First-principles data

| formula | symmetry | case | functional | result |
|---|---|---|---|---|
| TiAu₈ | I4/mmm, no. 139 | - | HSE06 hybrid DFT | average DOS within approximately ±0.4 eV of the Fermi level 0.492 states/eV per atom |
| orthorhombic PdSi | - | substitutional manganese on the palladium site, 1 out of 16 | MACE-MPA-0 (machine-learned potential) | substitution energy 0.65 eV |
| HfZr2NbN4 | R-3m | - | PET-OMat-S (machine-learned potential) | minimum optical phonon frequency ω_min at the Γ point (imaginary modes negative) 99.60 cm-1 |
| Ni₄AuAgIn₆ | P2/m, no. 10 | neutral vacancy on the nickel sublattice (site 2 of 4), 36-atom supercell | BEEF-vdW | average DOS within approximately ±0.4 eV of the Fermi level 0.475 states/eV per atom |